- rhombohedral BaTiO3, hafnium at the barium position: r2SCAN meta-GGA (remark: this charge state isn't settled) closest hafnium–oxygen distance, charge state +1 2.01 Å, displacement of Hf from the lattice site in charge state +1 0.87 Å
- lead zirconium titanium oxide Pb2ZrTiO6 in R3m, hafnium at the zirconium position: r2SCAN meta-GGA (remark: this charge state isn't settled) closest hafnium–oxygen distance, charge state +4 1.95 Å, displacement of Hf from the lattice site in charge state +4 0.36 Å